Compound; Space group; System; Functional; Remark; Result
vacancy-compensated Ga-doped Pca2₁ ZrO2, Ga on 6.25% of cation sites and vacancies on 1.56% of O sites; -; (111) film, equibiaxial strain -1%, one SQS realization, cell contents Zr30Ga2O63; LDA; "not checked against measurements; the polar phase is strongly distorted"; "mean static k value at fixed strain 38.7; clamped out-of-plane dielectric constant of the film (static) 34.2; mean optical dielectric constant 5.40; κ along the long axis a (static, fixed strain) 21.1; static dielectric constant along b at fixed strain 32.3; static dielectric tensor component ε33 at fixed strain, with 3 along the polar axis c 62.8"
reaction SbH2Cl(g) → SbHCl(g) + H(g); -; -; r²SCAN-D4//ωB97X-D3(BJ); not checked against measurements; 0 K bond dissociation energy 2.62 eV
amorphous InGaZnO4 quenched at 270 K/ps; -; "In atom (bonded to 5 O; to 6 O without the defect; 2.35 Å from the defect) at an O vacancy (charge +2; the missing O was bonded to 1 In and 2 Ga; nearest metals Ga at 1.6 Å, Ga at 2.1 Å, In at 2.3 Å, In at 3.3 Å and Zn at 3.6 Å)"; HSE06 on r²SCAN geometries; "such values missed their lab check, which had only other elements; a learned potential made the glass; includes a lasting rearrangement of the glass"; ¹¹⁵In NMR quadrupolar coupling parameter C_Q 168 MHz
Cl on O's site in amorphous In-Ga-Zn oxide (In:Ga:Zn = 10:1:1); -; at an O site originally bonded to Ga at 1.86 Å, Ga at 1.87 Å, Zn at 1.97 Å; HISS; "a learned potential made the glass; not checked against measurements; one site in one model; includes a lasting rearrangement of the glass"; "O-vacancy filling reaction energy vs. ½Cl2 (q_empty = 0, q_filled = +1, EF at CBM, favorable below zero) -3.42 eV; O-vacancy filling reaction energy vs. ½Cl2 (q_empty = +2, q_filled = +1, EF at CBM, favorable below zero) -1.95 eV"
bare InP(110) surface; -; "surface P atom (bonded to 3 In, and to Hf of the adsorbate; 0.3 Å below the adsorbate-free surface's top heavy atom) beside the adsorbed product of the step Hf(NMe2)4 → Hf(NMe2)3* + NMe2*, θ = 0.68 nm⁻²"; PBEsol ΔSCF on r²SCAN+rVV10 geometries; "its lab check passed, but had no case like this; the product may have lower forms"; "P 2p3/2 XPS binding energy referred to the vacuum level of the surface before adsorption and calibrated to a single measured peak 133.51 eV; P 2p3/2 CLS relative to the substrate component 0.01 eV"
bare W(110) slab; -; "reaction [C2H3O2]* + Ru(tmm)(CO)3 → [C2H3O2]Ru(tmm)(CO)2* + CO (Ru(tmm)(CO)3 = tricarbonyl(trimethylenemethane)ruthenium) at a full inhibitor layer of acetic acid (bound by AcOH → C2H3O2* + ½ H2; 7.4 per nm²), less one molecule per cell,, 1.48 nm² supercell"; r²SCAN+rVV10; "not checked against measurements; a lower path may exist; an unconfirmed saddle"; "transition-state energy relative to the separated reactants 2.13 eV; surface reaction barrier starting from the adsorbed state 2.47 eV"
bare Cu(111) slab; -; HfI4 adsorbed, 0.88 nm² supercell; r²SCAN+rVV10; -; "change in the cell's dipole moment on adsorption (positive if its positive end points outward) 0.27 e Å; work function change upon adsorption -0.55 eV; zero-point energy (ZPE) contribution to the adsorption energy 0.00 eV; harmonic entropy change of adsorption, ΔS_ads(250 °C, 1 bar) -185 J/(mol K)"
Ni5Al3; #65; off-stoichiometric with 0.2 at% extra Ni, axes chosen so that a < b; PBEsol + transition-state theory with r²SCAN vibrations; "the same calculation in r2SCAN missed its lab check on diffusion in compounds; a lower path may exist"; "Arrhenius activation energy of the c-axis mass-transport diffusion coefficient of Al (not the tracer coefficient) at 300 °C 2.61 eV; log10 D_Al (cm²/s) at 100 °C, ∥ c, net transport, not tracer -37.5; log10 D_Al (cm²/s) at 300 °C, ∥ c, net transport, not tracer -25.2; log10 D_Al (cm²/s) at 400 °C, ∥ c, net transport, not tracer -21.8"